At the vdW-DF-C09 level, Ni<sub>6</sub>TiSiGe<sub>3</sub> (P-6m2) (remark: doubtful: it includes the strain energy of another functional's geometry) shows an E<sub>mix</sub> (ref. Ni<sub>6</sub>TiGe<sub>4</sub> and Ni<sub>6</sub>TiSi<sub>4</sub>, both P-6m2) of -19.73 meV per atom.